[PBEsol] Cs2TeI4 (I4/mmm): elastic Debye temperature = 94.06 K
[r2SCAN0] Cd₂Hg₂S₃Te (Pm): theoretical widest gap near the Fermi level = 1.347 eV, theoretical gap between filled and empty levels = 1.347 eV
[r2SCAN] D022 Al₃Nb, Sc atom occupying a Nb lattice site, doped with 11.1% scandium: density of states within about 0.4 eV of the Fermi level = 0.208 states/eV per atom
[r2SCAN+rVV10] Cl₄CuLi₃ (R3m), O atom occupying a Cl lattice site (site 4 of 4), substituted fraction x = 1/16: substitution energy = 0.92 eV
[PBEsol] D019 Mg₃Y (P6₃/mmc), Al atom occupying a Mg lattice site, substituted fraction x = 1/18: substitution energy = -0.49 eV
[r2SCAN] L12 Pt₃Ti, Ta atom occupying a Ti lattice site, substituted fraction x = 1/8: lattice constant a = 3.928 Å, mean distance from the doped site to its 12 nearest neighbours = 2.779 Å, change in volume per atom = 0.526 %
[optB88-vdW] Fe3Al2B2 (Cmmm): net moment = 0.29 μB/atom
[r2SCAN] InLiMgO₃(010) slab (Imm2), thickness t = 6.4 Å: ionization energy = 5.55 eV